First-principles data

r2SCAN0 predicts that AgBr3 in R-3m has a calculated band gap of 2.3 eV.